Calculated properties

1. Pd ad-cluster of 4 atoms on Rh(111), lowest form found, unreacted with the surface: GGA-PBEsol (remark: the same calculation in r2SCAN+rVV10 missed its lab check; a larger cell may hold a lower, longer shape) binding energy per atom against isolated adatoms (positive if bound) 0.35 eV, energy to detach one atom as an isolated adatom 0.56 eV, energy per atom relative to the bulk metal 0.37 eV, binding energy per atom against free atoms (positive if bound) 4.07 eV, energy to split into adsorbed clusters of 2 and 2 atoms 0.79 eV
2. splitting of surface-bound NH3 into surface-bound NH2 and H on the Al/Co-terminated (110) face of CoAl already carrying 6.6 Al(CH3) adsorbates per square nanometer, 0.91 nm² cell: harmonic transition-state theory on r2SCAN+rVV10//rev-vdW-DF2 (remark: the same calculation in rev-vdW-DF2 missed its lab check on clean surfaces' barriers; the layer rearranges into a higher form than its reference, and a lower one may exist; the slab's lower magnetic state isn't used) log10 of the forward rate constant in s⁻¹ (200 °C) 4.3, log10 of the forward rate constant in s⁻¹ (300 °C) 5.8, log10 of the forward rate constant in s⁻¹ (400 °C) 6.8, log10 of the backward rate constant in s⁻¹ (300 °C, per site at unit coverages) 2.1, log10 of the reaction probability per collision from the gas (300 °C, if the layer doesn't block it) -7.0
3. reaction MoH2Cp2* + H* → MoHCp2* + H2* on Mo/N-terminated β-Mo2N(001): harmonic transition-state theory on rev-vdW-DF2 (remark: this method missed its lab check on barriers; an adsorbate's ring lies on the surface, and has nearly left its metal; only an estimate, as no saddle converged) log10 of the forward rate constant in s⁻¹ (200 °C, per site at unit coverages) -13.5, log10 of the forward rate constant in s⁻¹ (300 °C, per site at unit coverages) -8.8, log10 of the forward rate constant in s⁻¹ (400 °C, per site at unit coverages) -5.6, log10 of the backward rate constant in s⁻¹ (300 °C, per site at unit coverages) -3.4
4. bare α-Al2O3(1-102), surface Al atom (bonded to 5 O, and to O of the adsorbate; 0.2 Å below the adsorbate-free surface's top heavy atom) beside intact adsorbed EtOH, coverage 0.82 per nm²: PBEsol ΔSCF on r2SCAN+rVV10 geometries (remark: its calibration, in a metal, may not carry over) core-level Al 2p3/2 binding energy (from the vacuum level of the adsorbate-free surface, calibrated to one measured line) 79.08 eV
5. IrAl(110)/O-terminated α-quartz SiO2(0001) coincidence interface with P substituted on Al sites, one solute atom per 1.27 nm², matched at 10:6 surface cells, rotated by 0°, SiO2 strained by 1.4% and -0.6%: RPBE (remark: the same calculation in r2SCAN missed its lab check; an idealized interface, with no sites tried inside the SiO2; the partner has distorted; the conductor would break within itself first; the fracture surfaces are metastable; the bare oxygen-rich face may have a lower form) Rice-Wang change in the work of separation per solute atom (negative if embrittling) (solute on the IrAl fracture surface) -1.70 eV
6. Si(100)-(2×1):H with one H bonded to each Si of every dimer, gain peak (mostly the Si-H stretch of SiH bonded to three Si) in the infrared difference spectrum (after less before, reacting groups only, field normal to the surface, 20 cm-1 line width) of the step Si-H* + MoOCl4 → Si-MoOCl3* + HCl, 1.2 nm² cell: r2SCAN+rVV10 (remark: the product may have lower forms) harmonic wavenumber 2190 cm-1
7. clean Al(111), ordered monolayer of the phosphonic acid C8H19O3P (R-PO(OH)2 → RPO3* + H2, R = octyl), 4.15 molecules per nm², 2 per cell: r2SCAN+rVV10 on rev-vdW-DF2 geometries (remark: not checked against measurements) work function of the uncoated surface 4.15 eV
8. β-Si3N4(10-10) (NH2: 4.5 nm⁻², NH: 4.5 nm⁻²), etch step (*N)2SiF2 + HF(g) + H2O(g) → (*N)SiF3 + *NH + H2O(g) (HF breaking the Si-N back bond, with H2O as the proton's relay; once the site has reacted with 1 HF), 1.32 nm² cell: r2SCAN+rVV10 (remark: not checked against measurements) co-adsorption energy of both molecules before reaction (negative if bound) -1.55 eV, reaction energy (from the separated reactants to the separated products) -1.15 eV, reaction energy (from the separated reactants to the adsorbed products, before desorption) -1.76 eV, desorption energy of the gaseous product 0.61 eV